Computed values

intermetallic PtAg2Hg2Cu3 (Pmmm, no. 47) by SevenNet-0 (machine-learned potential) -> G_H 23.58 GPa, polycrystalline Young's modulus (Hill) 66.43 GPa, maximum zone-centre phonon frequency ω_max of the modelled cell 163.1 cm-1, ν_H 0.408, aggregate compressional wave velocity V_P 3.473 km/s, aggregate shear-wave velocity V_S 1.366 km/s
CdAlInO4 (Imma) by PBEsol -> G_H 59.21 GPa, polycrystalline Young's modulus (Hill) 157.6 GPa, maximum zone-centre phonon frequency ω_max of the modelled cell 647.6 cm-1, energy of mixing ΔE_mix (reference states: CdIn2O4 and CdAl2O4, both in space group Fd-3m) 31.70 meV/atom, ν_H 0.331, aggregate compressional wave velocity V_P 6.124 km/s
intermetallic CaCo4In6 (I-42m, no. 121) by SevenNet-0 (machine-learned potential) -> G_H 15.44 GPa, polycrystalline Young's modulus (Hill) 42.73 GPa, C11 88.46 GPa, C12 42.06 GPa, C13 53.73 GPa, C33 73.88 GPa
AlCdAsSe (R3m, no. 160) by PBEsol -> G_H 26.11 GPa, polycrystalline Young's modulus (Hill) 68.62 GPa, C11 99.05 GPa, C12 41.60 GPa, C13 39.14 GPa, C33 117.1 GPa